{"formula": "GaNbO4(010) slab", "sg": "Cmmm, orthorhombic", "case": "10.0 Å film", "xc": "HSE06@PBE", "calculated bandgap energy [eV]": 3.65}
{"formula": "RuIr", "case": "(0001) film, about 9 Å thick ({0001} on the underlying hexagonal axes), with Co for the outermost Ir", "xc": "LDA", "magnetization M [μB per atom]": 0.71}
{"formula": "B2NP(11-20) slab", "sg": "R3m, rhombohedral", "case": "7.2 Å film", "xc": "GGA-PBEsol", "IP [eV]": 5.03}
{"formula": "Sc4In3N7", "sg": "C2/m, monoclinic", "case": "neutral In_Sc defect (site 1 of 2), 28-atom cell, from the pure elements", "xc": "r2SCAN+rVV10", "remark": "doubtful: it includes the strain energy of another functional's geometry", "formation energy E_f [eV]": 4.47}
{"formula": "PbTi2SnO6", "sg": "P4mm, tetragonal", "xc": "WC", "calculated widest band gap in the vicinity of the Fermi level [eV]": 0.881, "calculated HOMO-LUMO gap [eV]": 0.881}
{"formula": "TiCoGe", "sg": "P-62m, hexagonal", "xc": "GGA-PBEsol", "formation energy per atom [eV atom⁻¹]": -0.67}
{"formula": "HfZr2TiO8", "sg": "I-4, tetragonal", "case": "neutral Cu_i defect, 24-atom cell", "xc": "GGA-PBEsol", "largest displacement magnitude among host-lattice atoms [Å]": 0.228}
{"formula": "NbWS2Se2", "sg": "P3m1, trigonal", "case": "P_Se defect (next to 3 Nb), 1 in 8", "xc": "PBE+D3(BJ)", "a-axis lattice constant [Å]": 3.281, "c lattice constant [Å]": 12.26, "average bond length at the dopant site (3 nearest neighbors) [Å]": 2.456, "volume change per atom [%]": -0.924}